HSE06 run on baddeleyite-type hafnium oxide, defect pair of Ca substituting for Hf and Zr substituting for Hf, charge -1, spin 1/2, about C1 symmetry, nucleus: Hf with 7 O at 2.03 to 2.34 Å, 2.04 Å from the atom with the most spin (remark: this charge is never the stable one; the isotropic part lacks core polarization) finished: isotropic ¹⁷⁷Hf hyperfine coupling a = -26.5 MHz, axial ¹⁷⁷Hf hyperfine coupling b (A∥ = a + 2b) = -1.03 MHz